DFT results

Compound & Space group & measured & Functional & Result \\
\hline
RbGeH3 & Pnma & - & derived from G0W0 with the Bethe-Salpeter equation (from r²SCAN) & computed abs(Eg,opt − 3.9 eV) 0.02 eV \\
alpha-cesium lead bromide & - & CsPbBr3 (orthorhombic, Pnma): density 4.86 g/cm³ & HSEsol & computed minimum direct band gap 2.02 eV; bandgap calculated with spin–orbit coupling (SOC) 0.72 eV; density 4.74 g/cm3; signed distance to the hull of all other phases (positive above) 21 meV/atom \\
monoclinic Li3LuI6 & C2, monoclinic & - & HSE06 hybrid DFT & computed minimum direct band gap 4.40 eV \\
Sc2Ta2Os2Pt & I4/mmm & - & r2SCAN meta-GGA & enthalpy of formation -0.74 eV/atom \\
cubic Ni2TaSn & Fm-3m, cubic & - & r2SCAN meta-GGA & net magnetic moment μ 0.00 Bohr magnetons per atom \\
rhombohedral Fe2CrVO6 & R3, rhombohedral & - & r2SCAN meta-GGA & density 5.22 g/cm3; signed distance to the hull of all other phases (positive above) 7 meV/atom; cohesive energy of the solid 5.58 eV/atom \\
Ti5NbSb2 & P-4m2 & - & DFT (PBE) & computed band-gap energy 0.00 eV \\
LuAuBi & P63/mmc & - & r2SCAN meta-GGA & G 23 GPa; Young's modulus (Y) 62 GPa \\